{"compound": "Mn3Hg13S4", "space_group": "C2/m", "method": "r2SCAN+rVV10", "ρ [g/cc]": 10.73, "cohesive energy E_c [eV/atom]": 1.94, "density of states at the Fermi energy [per eV per atom]": 0.30}